When a H-for-O substitution (H_O) in alpha-cristobalite silica (1 of 32 replaced) is calculated with mBJ, the total magnetic moment per cell is 1 Bohr magnetons and the maximum spin magnetic moment on a single atom is 0.348 Bohr magnetons.
When a neutral Cu-on-Hf antisite defect (Cu_Hf) in InCuHfSe3 (indium copper hafnium selenide) [Cmcm] (36 atoms/cell) is calculated with vdW-DF2 (remark: doubtful), the total magnetic moment per cell is 0.371 Bohr magnetons and the maximum spin magnetic moment on a single atom is 0.075 Bohr magnetons.
When a Ru-for-In substitution (Ru_In) in wolframite indium niobate (1 of 4 replaced) is calculated with r2SCAN+rVV10, the total magnetic moment per cell is 1 Bohr magnetons and the maximum spin magnetic moment on a single atom is 0.709 Bohr magnetons.
When a W-for-Cd substitution (W_Cd) in stannite CdCu2SnTe4 (1 of 4 replaced) is calculated with PBEsol (remark: doubtful: the moment doesn't fit the electron count, so bands are partly filled on this k-mesh), the total magnetic moment per cell is 0.910 Bohr magnetons and the maximum spin magnetic moment on a single atom is 0.527 Bohr magnetons.
When a Ta-for-Ti substitution (Ta_Ti) (15-fold site) in intermetallic Ti2Nb4Co7 [R3m] (1 of 8 replaced) is calculated with PBEsol (remark: doubtful: two programs disagree under PBEsol), the total magnetic moment per cell is 6.118 Bohr magnetons.
When a Ti-for-Y substitution (Ti_Y) in Y3MoO6 (yttrium molybdenum oxide) [R-3] (doped with 16.7% titanium) is calculated with rev-vdW-DF2+U, the total magnetic moment per cell is 7 Bohr magnetons and the maximum spin magnetic moment on a single atom is 2.562 Bohr magnetons.
When O substituting for F (3-fold site) in Rb3LuF6 [C2/m] (1 in 18) is calculated with r2SCAN, the total magnetic moment per cell is 1 Bohr magnetons and the maximum spin magnetic moment on a single atom is 0.883 Bohr magnetons.
When a Pd-for-Mo substitution (Pd_Mo) in 2H-molybdenum diselenide (1 of 8 replaced) is calculated with mBEEF (remark: doubtful), the total magnetic moment per cell is 0.375 Bohr magnetons and the maximum spin magnetic moment on a single atom is 0.534 Bohr magnetons.
When a Zr-for-W substitution (Zr_W) in huanzalaite (magnesium tungstate) (1 of 4 replaced) is calculated with optB86b-vdW, the total magnetic moment per cell is 2 Bohr magnetons and the maximum spin magnetic moment on a single atom is 0.504 Bohr magnetons.
When an As-for-Te substitution (As_Te) (site 1 of 5) in Pb6Se2SnTe5 [I4mm] (doped with 20% arsenic) is calculated with r2SCAN+rVV10 (remark: doubtful), the total magnetic moment per cell is 0.226 Bohr magnetons and the maximum spin magnetic moment on a single atom is 0.140 Bohr magnetons.
We ran HLE17 on a Cl-for-S substitution (Cl_S) in Na3O3SV [R3c] (1 of 4 replaced) and found that its total magnetic moment per cell is 0.997 Bohr magnetons and its maximum spin magnetic moment on a single atom is 1.023 Bohr magnetons.
We ran PBEsol on Ti substituting for Al (site 2 of 2) in CaAl2O4 [P21/m] (1 in 16) and found that its total magnetic moment per cell is 1 Bohr magnetons and its maximum spin magnetic moment on a single atom is 0.623 Bohr magnetons.
When a S-for-Cl substitution (S_Cl) (14-fold site) in Cl3Cu3H6O6Y [P-3m1] (1 of 6 replaced) is calculated with r2SCAN (remark: not the ground state; doubtful: the cells may be in different spin or electronic states, so their differences needn't come from the stated change), the total magnetic moment per cell is 5 Bohr magnetons.
We ran vdW-DF2 on a Ru-for-Al substitution (Ru_Al) (site 1 of 4) in kyanite (Al2O5Si) (1 of 8 replaced) and found that its total magnetic moment per cell is 1 Bohr magnetons and its maximum spin magnetic moment on a single atom is 0.805 Bohr magnetons.
When a Mg-for-Sn substitution (Mg_Sn) in rutile tin dioxide [P42/mnm] (1 of 8 replaced) is calculated with PBEsol (remark: doubtful: the moment doesn't fit the electron count, so bands are partly filled on this k-mesh), the total magnetic moment per cell is 1.654 Bohr magnetons and the maximum spin magnetic moment on a single atom is 0.191 Bohr magnetons.
We ran r2SCAN+rVV10 on a Ni-for-Si substitution (Ni_Si) in B20 ruthenium monosilicide (1 of 16 replaced) (remark: doubtful: the moment doesn't fit the electron count, so bands are partly filled on this k-mesh) and found that its total magnetic moment per cell is 1.038 Bohr magnetons and its maximum spin magnetic moment on a single atom is 0.644 Bohr magnetons.
We ran v2-sregTM on Cu substituting for B in Mg3BN3 [P4/mmm] (1 in 8) and found that its total magnetic moment per cell is 2 Bohr magnetons and its maximum spin magnetic moment on a single atom is 0.168 Bohr magnetons.
When a Bi-for-S substitution (Bi_S) (site 2 of 3) in monoclinic gallium(III) sulfide (1 of 18 replaced) is calculated with TM, the total magnetic moment per cell is 1 Bohr magnetons and the maximum spin magnetic moment on a single atom is 0.390 Bohr magnetons.
We ran r2SCAN on a neutral O-site vacancy (V_O) (site 4 of 4) in CNaNpO5 [Pmn21] (32 atoms/cell) and found that its total magnetic moment per cell is 8 Bohr magnetons and its maximum spin magnetic moment on a single atom is 2.166 Bohr magnetons.
When a F-for-O substitution (F_O) (site 1 of 5) in CoC14N2H18O5 [Pm] (1 of 5 replaced) is calculated with r2SCAN+rVV10, the total magnetic moment per cell is 2 Bohr magnetons and the maximum spin magnetic moment on a single atom is 2.411 Bohr magnetons.
We ran HSE06 on a neutral Pt-site vacancy (V_Pt) (site 4 of 5) in intermetallic MnPt14Pd [P4/mmm] (32 atoms/cell) (remark: doubtful) and found that its total magnetic moment per cell is 21.47 Bohr magnetons.
We ran vdW-DF-cx on a Co-for-Cu substitution (Co_Cu) (site 2 of 2) in BaCu3O4 (barium copper oxide) [Cmmm] (1 of 12 replaced) (remark: doubtful: the moment doesn't fit the electron count, so bands are partly filled on this k-mesh) and found that its total magnetic moment per cell is 2.842 Bohr magnetons and its maximum spin magnetic moment on a single atom is 1.668 Bohr magnetons.
We ran BLYP on W substituting for Ge in wurtzite-stannite Cu2ZnGeS4 [Pmn21] (1 in 4) and found that its total magnetic moment per cell is 2 Bohr magnetons and its maximum spin magnetic moment on a single atom is 1.242 Bohr magnetons.
We ran PBEsol on a Zn-for-Au substitution (Zn_Au) in Cs3Au2I (cesium gold iodide) [P4/mmm] (doped with 12.5% zinc) (remark: doubtful) and found that its total magnetic moment per cell is 0.409 Bohr magnetons and its maximum spin magnetic moment on a single atom is 0.021 Bohr magnetons.
We ran r2SCAN on a Cl-for-F substitution (Cl_F) (site 3 of 3) in CaVF5 (calcium vanadium fluoride) [C2/c] (1 of 20 replaced) and found that its total magnetic moment per cell is 8 Bohr magnetons and its maximum spin magnetic moment on a single atom is 1.628 Bohr magnetons.
When a neutral Au-site vacancy (V_Au) in AuIN2Sr4 [R-3m] (32 atoms/cell) is calculated with r2SCAN, the total magnetic moment per cell is 1 Bohr magnetons and the maximum spin magnetic moment on a single atom is 0.043 Bohr magnetons.
When a Co-for-Cu substitution (Co_Cu) in chalcopyrite copper indium telluride (1 of 8 replaced) is calculated with BLYP (remark: doubtful: the moment doesn't fit the electron count, so bands are partly filled on this k-mesh), the total magnetic moment per cell is 2.253 Bohr magnetons and the maximum spin magnetic moment on a single atom is 1.752 Bohr magnetons.
We ran HSE06 on Sb substituting for Te (site 3 of 4) in Hg3SeTe2 [P3m1] (1 in 16) (remark: doubtful) and found that its total magnetic moment per cell is 0.000 Bohr magnetons and its maximum spin magnetic moment on a single atom is 0.000 Bohr magnetons.
When Pd substituting for B in cubic BAs [F-43m] (1 in 27) is calculated with PBEsol (remark: doubtful), the total magnetic moment per cell is 0.087 Bohr magnetons and the maximum spin magnetic moment on a single atom is 0.014 Bohr magnetons.
When Br substituting for C in Al4CO4 [Cmc21] (1 in 6) is calculated with r2SCAN, the total magnetic moment per cell is 1 Bohr magnetons and the maximum spin magnetic moment on a single atom is 0.088 Bohr magnetons.
We ran r2SCAN+rVV10 on neutral H in an interstitial position (H_i) in NaLa2FeO6 (sodium lanthanum iron oxide) [R-3] (30 atoms/cell) and found that its total magnetic moment per cell is 8 Bohr magnetons and its maximum spin magnetic moment on a single atom is 2.411 Bohr magnetons.
When a Sb-for-S substitution (Sb_S) (site 1 of 2) in a sheet of I2S2Ti (1 of 12 replaced) is calculated with optPBE-vdW, the total magnetic moment per cell is 1 Bohr magnetons and the maximum spin magnetic moment on a single atom is 0.188 Bohr magnetons.